When a complex of a Ti-on-Hf substitution and a P-on-Si substitution in HfSiO₄ (I4₁/amd, No. 141) (lowest-energy configuration for each charge state) is calculated with DFT (r2SCAN) (remark: not checked against measurements), the relaxation volume at charge -1, Fermi level at the top of the valence band is 2.7 Å3 and the charge-state -1 relaxation volume, Fermi level pinned to the conduction band edge is -1.2 Å3.
We ran HSE06-D3(BJ)//r2SCAN+rVV10 on the etch step ClF3(g) → ClF2 (near the surface, with no covalent bond to it) + F (on 3 Mo), where the ClF2 is held as an anion (ClF3 breaking its Cl-F bond) on 1L MoS₂ with a top-layer S vacancy concentration of 1/16 (1.40 nm² surface cell) (remark: not checked against measurements) and found that its pre-reaction adsorption energy (negative = favorable) is -0.32 eV and its E_rxn (product minus isolated reactants) is -3.82 eV.
We ran DFT (PBEsol) on a single Sb adatom on α-cristobalite SiO2(101) with 2.4 OSiMe3 and 2.4 OH per nm² (unreacted with the surface) (remark: the same calculation in r2SCAN+rVV10 missed its lab check; an atom lies within the surface) and found that its adatom adsorption energy vs. free atom, sign chosen so that positive means bound is 0.02 eV.
We ran ωB97X-D3(BJ) on the protonolysis reaction ReF₆ + (CH₃)₂NNH₂ → Re(CH₃N(CH₃)NH)F₅ + HF in the gas phase and found that its activation entropy at 298 K and 1 bar relative to the separated reactants on the doublet surface is -205.4 J/(mol K) and its change in zero-point energy on going from the free reactants to the doublet transition state is 4.1 kJ/mol.
We ran LC-ωPBE-D3(BJ)/SMD//B3LYP-D4 on the aqueous-phase reaction of OH⁻ and N(CH₃)₄⁺ with the silicon cluster model SiH₂(OH)-SiH₃ that breaks the Si–Si bond (associative reaction path, 1 M etchant as a preformed complex, 3 added explicit waters) (remark: this method missed its lab check) and found that its ΔGRC relative to isolated reactants (T = 25 °C) is -20.7 kJ/mol, its free energy of the Si–O bond-forming transition state TS1 relative to the isolated reactants at 25 °C is 35.7 kJ/mol, its G_rel of the 1st intermediate (adduct, T = 25 °C, referenced to separated reactants) is 2.1 kJ/mol, its ΔG(separated reactants → TS2) for Si–Si bond cleavage at 25 °C is 31.2 kJ/mol, its ΔG(IM2) relative to isolated reactants (bond cleaved, new group on central atom, T = 25 °C) is 0.9 kJ/mol and its free energy of the third activated complex (H transfer) relative to the sum of the individual reactant free energies at 25 °C is -3.2 kJ/mol.
We ran LC-ωPBE on a gallium dangling bond back-bonded to three nitrogen atoms near the interface of Al₂SiO₅ with the (0001) surface of GaN (0.9 Å into the GaN from interface 1, the Ga face, (0001), of GaN against Al2SiO5, total charge 0, reaction: among the atoms of Ga• + H2, a step that breaks H-H and forms Ga-H) (remark: one path at one site in one model; not checked against measurements) and found that its IS energy referenced to the separated reactants, neutral dangling bond and gas-phase H₂ is 1.10 eV.
We ran hybrid DFT (HSE06) on Ir on W's site in WO3 (P21/c) (remark: spin-orbit coupling matters here, and is left out; less sure for a partly filled d or f shell; the host's gap is unsure) and found that its (0/−1) charge transition level above the VBM is 1.52 eV, its (0/−1) charge transition level below the CBM is 1.65 eV, its (−1/−3) charge transition level above the VBM is 2.23 eV and its (−1/−3) charge transition level below the CBM is 0.94 eV.
We ran r2SCAN+rVV10 on I-covered W(110) at a coverage of 10.6 I atoms/nm², starting from the clean surface (0.85 nm² surface cell) (remark: a rebuilt layer, which a real surface needn't reach; this method missed its lab check on level shifts) and found that its work function Φ is 5.42 eV and its Δφ vs. the unmodified surface is 0.48 eV.
We ran r2SCAN+rVV10 with HSE06 band edges on Se on Te's site in rhombohedral Bi2Te3 (R-3m) (on the 3a site with 6 Bi neighbours at a mean 3.27 Å) (remark: this method missed its lab check) and found that its sole stable charge state is 0.00 e.
When Cl on O's site next to a vacancy of O in monoclinic ZrO2 (P21/c) (charge +2, spin 1/2, on the O site with 3 Zr at a mean 2.09 Å and the O site with 3 Zr at a mean 2.09 Å, about C1 symmetry, nucleus: O with 3 Zr at 2.10 to 2.14 Å, 4.71 Å from the atom with the most spin) is calculated with r2SCAN on HSE06 geometries (remark: in a test radical the isotropic part was over 25% off the all-electron value), the ¹⁷O A_iso is -7.89 MHz and the anisotropic ¹⁷O hyperfine coupling constant b (A∥ = a + 2b) is -3.56 MHz.
We ran DFT (r2SCAN) on tin at a Σ7 (321)[-111] symmetrical tilt grain boundary in body-centered cubic molybdenum (on Mo sites, solute coverage 2.69 atoms/nm²) and found that its smallest distance between an tin atom and any molybdenum atom is 2.77 Å, its Bader charge of the Sn solute is -0.18 e and its Δδn (normal expansion, relative to clean GB) is 0.12 Å.
We ran DFT (r2SCAN) on the bound vacancy–chlorine pair in Au (Fm-3m, No. 225) (Cl in 12-fold Au coordination) (remark: rough, from a coarse k-mesh) and found that its relaxation volume ΔV_rel is 4.0 Å3.
We ran DD-PBE0 on HSE06 geometries on a complex of Cr at an interstitial site and a substitutional Au atom in c-Si (charge -1, spin 2, about Cs symmetry, nucleus: Si with 3 Si at 2.34 to 2.36 Å, 1 Au at 2.48 Å and 1 Cr at 2.68 Å, 2.68 Å from the atom with the most spin, mean of 2 alike) (remark: sensitive to the k-mesh; the isotropic part lacks core polarization) and found that its isotropic ²⁹Si hyperfine parameter A_iso is 26.0 MHz and its ²⁹Si anisotropic hyperfine parameter b (with A∥ = a + 2b) is 3.25 MHz.
When the reaction Zr* + 4 F* + 2 N2H4(g) → Zr vacancy + ZrF4(N2H4)2(g) at a top Zr atom (originally bonded to 6 F; already out on the surface, 6.4 Å from its lattice site) on fluorinated (-111) facet of m-ZrO₂ carrying 18.0 F per square nanometre (with surface reconstruction, 1.33 nm² surface cell) is calculated with RPBE//r2SCAN+rVV10 (remark: not checked against measurements; the surface has many rebuilt forms, and lower ones may exist; the surface is metastable, as it has a lower form), the total reaction energy per atom removed is -0.32 eV.
When B on Ga's site next to Mg on Ga's site in wurtzite GaN (P63mc) (charge 0, C1 symmetry, local vibrational mode: the 8th highest of 9, in a phonon gap) is calculated with DFT (r2SCAN) (remark: its lab check passed, but had no case like this), the ¹¹B→¹⁰B isotope shift of the harmonic frequency for the defect's B atom is 4.6 cm^-1 and the harmonic ¹⁴N → ¹⁵N isotope shift for an N atom 1.55 Å from the defect B atom is -4.5 cm^-1.
We ran hybrid DFT (HSE06) on an O vacancy with added 2 F near the interface of SiO2 on Si0.75Ge0.25(110) strained to Si (0.3 Å into the amorphous SiO2 from interface 1) (remark: one site in one model; not checked against measurements) and found that its −ΔE for the capture of 2 free F atoms, with q = 0 before and after capture is 9.58 eV, its E_bind (positive = bound) referenced to 2 F atoms in vacuum, EF = EV of Si₀.₇₅Ge₀.₂₅ is 9.58 eV, its Eb relative to 2 isolated F atoms (Eb > 0 if bound), EF at midgap of Si₀.₇₅Ge₀.₂₅ is 9.58 eV and its binding energy vs. 2 free F atoms (bound if > 0), Fermi energy at the conduction-band minimum of Si₀.₇₅Ge₀.₂₅ is 9.58 eV.